Calculated properties

When Sc$_{3}$Au$_{2}$AlZn$_{3}$ in Cm, monoclinic is calculated with HISS+SOC (remark: doubtful: it includes the strain energy of another functional's geometry), the mixing energy relative to Sc$_{3}$Au$_{2}$Zn$_{4}$ and Sc$_{3}$Au$_{2}$Al$_{4}$ in the C2/m structure is -13.10 meV per atom. We ran HSE06 on Sc3Au2Al2Zn2 in Cm (remark: doubtful: it includes the strain energy of another functional's geometry) and found that its mixing energy relative to Sc$_{3}$Au$_{2}$Zn$_{4}$ and Sc$_{3}$Au$_{2}$Al$_{4}$ in the C2/m structure is -10.08 meV per atom.